First-principles data

| Formula | Symmetry | System | Method | Remark | Result |
|---|---|---|---|---|---|
| Ir$_4$Rh$_5$ | I4/mmm | (110) face, film 11.4 angstroms in thickness | DFT-LDA | doubtful: it includes the strain energy of another functional's geometry | surface energy per unit area 3.66 J m⁻² |
| Pd$_5$SnSi | P4/mmm | zinc incorporated on the silicon sublattice, 1 of 4 replaced | DFT (PBEsol) | - | density of electronic states g(E) within roughly 0.4 eV on either side of the Fermi level 0.287 states/eV per atom |
| Ca$_3$Ni$_4$In$_4$ | I$\bar{4}$3m | (001) face, film 3.8 angstroms in thickness | DFT (PBEsol) | - | density of electronic states g(E) within roughly 0.2 eV on either side of the Fermi level 0.781 states/eV per atom |
| Cs$_2$NaAuF$_6$ | I4/mmm | sulfur incorporated on the fluorine sublattice (6-fold site), 1 of 18 replaced | HSE06 hybrid DFT | - | calculated width of the largest electronic gap close to E$_F$ 2.311 eV; calculated HOMO-LUMO gap 1.858 eV; total spin moment per cell 1 μB; highest spin magnetic moment among all atomic sites 0.518 μB |